Computed values

[LAK on r²SCAN geometries] a-InGaZnO4, Ga atom (bonded to 4 O; 2.23 Å from the defect) at an O vacancy (charge +2; the missing O was bonded to 1 In, 2 Ga and 1 Zn; nearest metals Ga at 2.2 Å, Ga at 2.2 Å, In at 2.3 Å, Zn at 2.7 Å and In at 3.3 Å) (remark: such values missed their lab check; a learned potential made the glass): NQCC C_Q for Ga-71 = -6.5 MHz